DFT results

* trigonal MoTiGeC3 in P3m1: PET-OMat-S (machine-learned potential) E_form 0.25 eV per atom
* tetragonal Hf4Si3GeS4 in I-42m: LDA (remark: doubtful: it includes the strain energy of another functional's geometry) E_form -1.31 eV per atom
* tetragonal Rh2MoW in I4/mmm: r²SCAN E_form -0.17 eV per atom
* SnPbGe2Si8 in P1: HSE06 E_form 0.12 eV per atom